compound & system & functional & remark & infrared band strength per cell for out-of-plane polarisation [km/mol] \\
\hline
Si(001)-(2×1) surface terminated with hydrogen except at the reaction site & band of the Si-H stretch of SiH bonded to B and two Si (one mode per cell) at the reacting site after the step BH3(g) → BH2* + H* (at the two atoms of one dimer (bare Si and bare Ge)), 2.4 nm² supercell & r2SCAN+rVV10 & not checked against measurements; this method's intensities are noisy on Si and Ge, and weak ones by twofold or more; the product may have lower forms & 8.8 \\
amorphous SiO₂ with 4.1 OH/nm² & band of the Si-H stretch of SiH3 bonded to O (the higher in wavenumber of 2 such; one mode per cell) at the reacting site before the step O-H* + O-SiH3* → (O)2SiH2* + H2 (earlier: SiH3(NiPr2) binds at O-H and loses NiPr2 as HNiPr2), 1.5 nm² supercell & PBEsol & not checked against measurements; one small patch, and a learned potential made the glass & 0.0 \\